crystal  symmetry  functional  result
Mg2Pd3In  P-3m1  r2SCAN meta-GGA  colour CIELAB (L*) 82; colour CIELAB (a*) 5; colour CIELAB (b*) 21; colour CIELAB (C*) 21
ScZrCSe  P-6m2  r2SCAN meta-GGA  mean interband ε2 from 800 to 2500 nm 4.9
CoLiRb<sub>2</sub>H<sub>6</sub>  P-3m1, #164  r2SCAN meta-GGA  gap slope with pressure 91.3 meV/GPa; calculated gap slope with log volume -1.79 eV; calculated least direct gap slope with log volume -1.84 eV; hydrostatic bulk modulus 19.6 GPa
C<sub>20</sub>H<sub>16</sub>O<sub>2</sub>  P-1, #2  r2SCAN+rVV10  hole mass (at 26° from [1−1−1]) 7.0 m_e; hole mass (at 5° from [01−1]) 11 m_e; hole mass (at 8° from the normal to the bc plane) 48 m_e
copper nickel tin sulfide  P1, #1  r2SCAN meta-GGA  states at Fermi level with spin-orbit coupling 0.10 per eV per atom
K3Hg2Cl7  I4/mmm  r2SCAN+rVV10  energy above hull 62 meV/atom; cohesive energy 2.66 eV/atom; density 3.62 g/cm³; formation energy with spin-orbit coupling -1.531 eV/atom
V<sub>2</sub>TiTe<sub>6</sub>  C2/m, #12  r2SCAN+rVV10  field gradient Vzz (Ti) -3.30 ×10²¹ V/m²; field gradient's asymmetry (Ti) 0.42; quadrupole coupling size (Ti) 19.7 MHz; highest NQR line (Ti) 4.15 MHz; field gradient Vzz (V) 4.28 ×10²¹ V/m²; field gradient's asymmetry (V) 0.60
barium hexafluorotitanate  R-3m, #166  r2SCAN meta-GGA  volume 14 Å³/atom
Ca<sub>2</sub>CuP<sub>2</sub>O<sub>8</sub>  C2/m, #12  r2SCAN+U  energy above hull 10 meV/atom; density 3.32 g/cm³
Ga<sub>4</sub>BaO<sub>7</sub>  Pmn2<sub>1</sub>, #31  r2SCAN meta-GGA  hole mass (along c) 2.2 m_e; hole mass (along b) 7.1 m_e
Zn<sub>3</sub>Ba<sub>2</sub>  R-3m, #166  r2SCAN meta-GGA  electrons per atom (filled shells, Ba 5p) 6.0; band centre from the Fermi level (filled shells, Ba 5p) -14.13 eV; electrons per atom (filled shells, Zn 3d) 10; band centre from the Fermi level (filled shells, Zn 3d) -7.40 eV
ScRb<sub>2</sub>CsCl<sub>6</sub>  P2<sub>1</sub>/c, #14  HSE06 hybrid DFT  calculated band gap 5.7 eV